formula & symmetry & case & method & remark & result \\
\hline
B diffusion into the W(100) surface & - & B coverage 1.2 atoms/nm², from the most stable surface site to the most stable subsurface site up to 2.15 Å deep & BEEF-vdW + harmonic transition-state theory on rescaled rev-vdW-DF2 geometries and vibrations & not checked against measurements; the saddle leads to a state with a displaced host atom & log10 k (k in s⁻¹) at 200 °C -12.8; log10 k (k in s⁻¹) at 300 °C -8.2; log10 k (k in s⁻¹) at 400 °C -5.0 \\
cubic GaSb (gallium antimonide) & #216 & (111) coherent twin boundary, rotation twin & DFT-r2SCAN & - & dilatation normal to the fault plane 0.01 Å; −eΔφ across the fault, going toward the cation face (φ = electrostatic potential) -0.008 eV \\
anatase TiO2 (I41/amd) doped with Hf on 6.25% of the Ti sites (1.8×10²¹ cm⁻³) & - & neutral dopants arranged periodically, fixed undoped r2SCAN cell, without spin-orbit interaction & TASK on r²SCAN geometries & not checked against measurements & ratio of free-carrier concentration in the host bands to dopant concentration 0.00 \\
coherent epitaxial film of Al0.25Ga0.75N on the (0001) surface of GaN & - & Al atom (bonded to 4 N at 1.84 to 2.21 Å; 2.7 Å from the defect's centre; 3.4 Å into the Al0.25Ga0.75N from the interface at the Ga face (0001) of GaN) at an N vacancy (charge +3; 6.1 Å into the Al0.25Ga0.75N from the interface at the Ga face (0001) of GaN) in a stack & HSE06 ΔSCF & atoms' shifts narrowly missed their lab check; one small model of the interface; the alloy is an ordered stand-in; the frozen core made Al's shifts 12% off in test molecules & Al 2p CLS vs. the mean BE in the defect-free Al0.25Ga0.75N interior 1.60 eV \\
wurtzite AlN & P63mc & Li on Al's site next to Sc on Al's site, charge -1, spin 1/2, about Cs symmetry, nucleus: N with 3 Al at 1.84 to 1.89 Å, 1 Li at 1.98 Å and 1 Sc at 2.78 Å, 3.35 Å from the atom with the most spin & DFT-HSE06 & - & spin-up minus spin-down p occupation in the atom's PAW sphere 0.018 electrons \\
alpha-germanium & - & Si(Ge)-C(Ge) complex, at the measured lattice, charge 0, C3v symmetry, local vibrational mode: the 2nd highest of 4, 2-fold degenerate & DFT-PBEsol & - & vibrational wavenumber in the harmonic approximation using a cell with 64 sites and a single k point 504 cm⁻¹ \\
AlOF in the amorphous phase & - & ligand transfer F* + HI → I* + HF, which hands I to a top Al atom (originally bonded to 4 F and 2 O), 1.39 nm² slab cell & transition-state theory on RPBE//r²SCAN+rVV10 & r2SCAN+rVV10 missed its lab check on barriers; a higher saddle may lie on the way; a lower path may exist; one site of one small amorphous model; the barrier may be largely the molecule's release from another site; the starting site has a lower form & log10 of the rate of passing over the activation barrier in s⁻¹ per available site, gas reactant at 1 Torr, 150 °C -10.8; log10 of the rate of passing over the activation barrier in s⁻¹ per available site, gas reactant at 1 Torr, 250 °C -8.4; log10 of the rate of passing over the activation barrier in s⁻¹ per available site, gas reactant at 1 Torr, 350 °C -6.7 \\
h-boron nitride & #194 & Mg(B)-Mg(B) complex, at the measured lattice, charge 0, atom: Mg with 4 N at 1.98 to 2.24 Å, part of the defect & HSE06 ΔSCF on r²SCAN geometries & such values missed their lab check, which had only other elements; the frozen core may make Mg's shifts 10 to 20% too large & Mg 2p core-level binding energy shift relative to substitutional Mg on the B site in charge state -1 2.75 eV \\
the reaction Ru(C2H5)Cp(CO)2* → Ru(C2H5)(CO)2* + (Cp)* on Ru(10-11) & - & - & optB88-vdW//rev-vdW-DF2 & the same calculation in rev-vdW-DF2 missed its lab check; DFT didn't follow the whole path & energy barrier for the surface reaction from the adsorbed initial state 0.24 eV; energy of the activated complex relative to the reactant in the gas phase -3.04 eV \\
dissociation of adsorbed cyclo[CH(SiI)CHCHCHCH] into adsorbed cyclo[CH(Si)CHCHCHCH] and adsorbed I on the Si-terminated ZrSi2(021) slab (axis convention c < a < b) & - & - & rev-vdW-DF2 & this method missed its lab check & energy barrier for the surface reaction from the adsorbed initial state 0.22 eV \\
interstitial O defect in the near-interface region of model 3 of the SiO2/Si(001) stack & - & 0.1 Å on the Si side of interface 1, coordinated by 2 Si at charge 0 and by 2 Si at charge -2 & TASK & one site in one model; shallow levels aren't counted & stable charge q for EV ≤ EF ≤ EC of Si 0.00 e \\
a-InGaZnO (In:Ga:Zn = 2:1:2) with one O atom replaced by F & - & O site with bonds of 1.88 Å to Zn, 2.07 Å to Ga, and 2.16 and 2.34 Å to In before substitution & HISS & a learned potential made the glass; not checked against measurements; one site in one model & Fermi level, counted upwards from the conduction band minimum, at which the ion takes two electrons and parts into a neutral O vacancy and a distant ion (charge +1) 0.62 eV \\